First-principles data

Crystal	Symmetry	Case	Functional	Remark	Engineering tensile strain at the peak stress [%]
Os	#194	under uniaxial tension along [10-10], all other stress components relaxed	PBEsol	not checked against measurements; in r2SCAN an instability sets in before the peak	17.5
HfB2	#191	AlB2-type, uniaxial tension along [10-10], other stress components relaxed	PBEsol	not checked against measurements	12.5